{"formula": "Ba2In2Bi3", "sg": "C2/m", "xc": "r2SCAN+rVV10", "net magnetic moment μ [μB/atom]": 0.00}
{"formula": "Ta₂VC₂", "sg": "R3̄m", "xc": "PBEsol", "net magnetic moment μ [μB/atom]": 0.00}
{"formula": "CdI2-type rhodium ditelluride", "xc": "r2SCAN+rVV10", "net magnetic moment μ [μB/atom]": 0.00}
{"formula": "Mn₂Rh", "sg": "I4/mmm", "xc": "r²SCAN", "net magnetic moment μ [μB/atom]": 0.00}
{"formula": "La₁₆MgPd₁₅Sb₃₂", "sg": "I4̄2m", "xc": "r2SCAN+rVV10", "net magnetic moment μ [μB/atom]": 0.00}
{"formula": "Ti₁₅MnSi₁₆", "sg": "Cm", "xc": "r²SCAN", "net magnetic moment μ [μB/atom]": 0.10}
{"formula": "Mg6Ni16As7", "sg": "Fm-3m", "xc": "r²SCAN", "net magnetic moment μ [μB/atom]": 0.00}
{"formula": "V₄CrRu", "sg": "P3m1", "xc": "r²SCAN", "net magnetic moment μ [μB/atom]": 0.00}
{"formula": "NiZr₄O₃(PO₄)(P₂O₇)₃", "sg": "P1", "xc": "r²SCAN", "remark": "the magnetic order is undecided", "net magnetic moment μ [μB/atom]": 0.12}
{"formula": "Y4CdS2", "sg": "Cmcm", "xc": "r2SCAN+rVV10", "net magnetic moment μ [μB/atom]": 0.00}
{"formula": "YScS2", "sg": "R-3m", "xc": "r2SCAN+rVV10", "net magnetic moment μ [μB/atom]": 0.00}
{"formula": "Ba3RuO7", "sg": "P4/mbm", "xc": "r²SCAN", "net magnetic moment μ [μB/atom]": 0.00}